Within LDA, Sb2Al3N5 in I-4m2 (pressurized to 3 GPa) is found to have a volume of 12 Å³ per atom.